Simulation summary

With PBEsol, we obtain for inverse Heusler Fe2CoGe a density of states within about 0.4 eV of the Fermi energy of 0.637 states/eV per atom, an electron spin polarization in an energy window around EF of -0.40 %, a shear modulus (VRH average) of 87.48 GPa, a Hill-averaged Young's modulus of 232.4 GPa, an elastic stiffness constant C11 of 285.0 GPa and an elastic stiffness constant C12 of 196.7 GPa.